Computed values

At the r2SCAN meta-GGA level, RbFe₂Ni₃As₂ in R3̄m shows a shear modulus of 22 GPa and a Young's modulus of 61 GPa.
At the DFT (PBE) level, TmPt₂Sn in P6₃/mmc shows a shear modulus of 48.7 GPa and a Young's modulus of 130 GPa.
At the r2SCAN meta-GGA level, BaPdS₂ in Cmcm shows a shear modulus of 19 GPa and a Young's modulus of 50 GPa.
At the DFT (PBE) level, CoIn2 in Fddd shows a shear modulus of 28.9 GPa and a Young's modulus of 78 GPa.
At the r2SCAN+rVV10 level, Pd₂CuZn in I4/mmm shows a shear modulus of 62.7 GPa and a Young's modulus of 168 GPa.
At the r2SCAN meta-GGA level, NaIn2AlF6 in Fm-3m shows a shear modulus of 12 GPa and a Young's modulus of 32 GPa.
According to r2SCAN meta-GGA, MnRhPdSb in F4̄3m has a shear modulus of 25 GPa and a Young's modulus of 72 GPa.
According to r2SCAN+rVV10, Tl2WO4 in C2 has a shear modulus of 12 GPa and a Young's modulus of 31 GPa.
According to r2SCAN meta-GGA, Pd3Cd in I4/mmm (no spin) has a shear modulus of 46 GPa and a Young's modulus of 125 GPa.
At the DFT (PBE) level, cubic Laves phase HoIr₂ shows a shear modulus of 90 GPa and a Young's modulus of 235 GPa.
At the r2SCAN+rVV10 level, Be₃N₂ (triberyllium dinitride) in P6₃/mmc shows a shear modulus of 190 GPa and a Young's modulus of 445 GPa.
According to r2SCAN meta-GGA, Sr2ScP2Cl in P-3m1 (no spin) has a shear modulus of 31 GPa and a Young's modulus of 78 GPa.
At the r2SCAN meta-GGA level, VSb (vanadium monoantimonide) in Cmcm shows a shear modulus of 46 GPa and a Young's modulus of 118 GPa.
According to r2SCAN meta-GGA, YRu₃B₂ in P6/mmm has a shear modulus of 112 GPa and a Young's modulus of 289 GPa.
At the r2SCAN+rVV10 level, CsZr2O3N in P-1 shows a shear modulus of 29 GPa and a Young's modulus of 76 GPa.
According to r2SCAN meta-GGA, CeNi₄B in P6/mmm has a shear modulus of 77.1 GPa and a Young's modulus of 202 GPa.